Simulation summary

PBE0-D3(BJ) predicts that gaseous [IrCl(PF3)2]2 has an Ir-Cl bond distance, center to ligand of 2.388 Å, an Ir-P bond distance, center to ligand of 2.125 Å, an intrinsic atomic orbital (IAO) charge of the central Ir atom of -0.08 e, a q(Ir) of the central atom from Bader analysis of 0.12 e and a separation of the two central atoms of 3.601 Å.